1. Hf2TiSi2 [P4/mbm]: SevenNet-0 (machine-learned potential) K0 145 GPa
2. BaPb4Se5 [Immm]: BEEF-vdW (remark: doubtful) hole effective mass mh* harmonically averaged over directions 0.272 m0
3. Ra2YMoO6 [Fm-3m]: PBEsol N(E) within ~0.4 eV of EF 0.373 states/eV per atom
4. Au4Sn2Sb [P21/m]: r2SCAN+SOC N(E) within ~0.4 eV of EF 0.402 states/eV per atom
5. Li2RuBr6 [R-3]: HLE16 largest single-site spin moment (m_max) 1.655 Bohr magnetons
6. K2NaBi [P63/mmc], (10-10) surface, 14.8 Å film: MS0 (remark: doubtful: it includes the strain energy of another functional's geometry) E_surf 0.49 J/m2
7. ScBiSb2S3Te3 [Pm]: r2SCAN+D3(BJ) hole effective mass mh* harmonically averaged over directions 0.390 m0, E_mix (ref. Bi2Sb2S3Te3 and Sc2Sb2S3Te3, both Pm) -9.499 meV/atom
8. Na2NiO2 [Immm], Al substituting for Ni, under -0.5% of biaxial strain in the (100) plane (on the ordered crystal's own axes), 14.3% Al: LDA cell spin magnetic moment 0.997 Bohr magnetons, largest single-site spin moment (m_max) 0.295 Bohr magnetons
9. Y2IrNi [Fm-3m], Hf on the Y site, 1 out of 16: r2SCAN+rVV10+SOC (remark: doubtful: it includes the strain energy of another functional's geometry) substitution energy -0.21 eV
10. ordered In0.625Al0.375N [Pm], neutral missing In atom (site 1 of 4), simulation box of 32 atoms: HSE06 average nearest-neighbor outward relaxation at the defect site 0.162 angstrom, maximum host-atom displacement Δr_max 0.320 angstrom
11. CuGa2AsTe2 [F222]: r2SCAN K0 59 GPa
12. (11-20)-oriented PbMn2O6 surface [P-31m], 7.4-Å-thick slab: LDA (remark: not the ground state) work function φ 6.24 eV
13. (110)-oriented TiMnPtAl surface [F-43m], 8.5-Å-thick slab: r2SCAN+rVV10 largest single-site spin moment (m_max) 4.199 Bohr magnetons
14. Fe2Ir9Ni [P4/mmm], neutral Ni-on-Fe antisite defect, simulation box of 48 atoms: PBEsol (remark: doubtful) N(E) within ~0.4 eV of EF 1.214 states/eV per atom, spin polarization near the Fermi level 3.82 %, cell spin magnetic moment 1.555 Bohr magnetons, largest single-site spin moment (m_max) 2.185 Bohr magnetons
15. V3CrMn [Cmcm]: HSE06 calculated bandgap energy 0.00 eV
16. KTaO3 [Pm-3m], Ga on the Ta site, 1 out of 8: r2SCAN cell spin magnetic moment 2 Bohr magnetons, largest single-site spin moment (m_max) 0.199 Bohr magnetons